DFT results

PBE run on tetragonal W2AuAl5 (space group P4/mmm), under 10 GPa pressure finished: change in volume = -5.558 %
PBEsol run on trigonal TiTa (space group P3m1), under 3 GPa pressure finished: change in volume = -1.809 %